Simulation summary

Crystal & System & Functional & Remark & NQCC C_Q for ¹⁷O [MHz] \\
\hline
In-Zn-O in the amorphous phase (In:Zn at. ratio 1:2) & O atom (bonded to 3 In and 1 Zn at 2.03 to 2.24 Å), defect-free quenched configuration #3 & r2SCAN with semicore states & such values missed their lab check; a learned potential made the glass & -2.60 \\